Calculated properties

According to r²SCAN, a neutral Al vacancy in ScIn2AlN4 [P3m1] (32-atom cell) (remark: doubtful) has a max. atomic spin moment m_s of 0.530 μ_B. At the PBEsol level, CuBa₂Si₂O₇ [C2/c] shows a max. atomic spin moment m_s of 0.601 μ_B. At the r2SCAN+rVV10 level, Nb₂FeO₆ [C2/m] shows a max. atomic spin moment m_s of 3.453 μ_B. In experiments on Nb2FeO6 (Pbcn), the ordered moment is 3.87 μB (for Fe, 4.2 K). At the r²SCAN level, FeCaSbO₅ [C2/c] shows a max. atomic spin moment m_s of 3.832 μ_B. According to r²SCAN, K2V2H3FCl4 [Fmmm] has a max. atomic spin moment m_s of 1.803 μ_B. According to r2SCAN+rVV10, a neutral Sn antisite on the Se site (SnSe) (next to 3 Ca, 1 Mn and 2 Sn) in SnMnCa₂Se₄ [P2/m] (32 atoms per supercell) has a max. atomic spin moment m_s of 4.620 μ_B. According to PBEsol, a (110)-oriented TaNiO₄ surface [I4₁md] (11.6 Å thick) has a max. atomic spin moment m_s of 0.882 μ_B. At the HSE06 level, vanadium at the Zn position in stannite ZnCu₂GeTe₄ (1 out of 5) shows a max. atomic spin moment m_s of 2.280 μ_B.